Calculated properties

InGaZnO4 (IGZO) (space group P2/m), substitutional Li on the Zn site (LiZn), Ga and Zn ordered in rows, charge 0, spin 1/2, about C1 symmetry, nucleus: Li with 4 O at 1.95 to 2.03 Å, part of the defect, 2.03 Å from the atom with the most spin
functional: PBEsol on HSE06 geometries
⁷Li isotropic hyperfine coupling constant: -1.88 MHz
⁷Li dipolar hyperfine coupling T (A∥ = a_iso + 2T): 1.50 MHz
e²qQ/h for ⁷Li: -0.08 MHz
∫(ρ↑ − ρ↓) dV over the atom's Voronoi cell: -0.003 electrons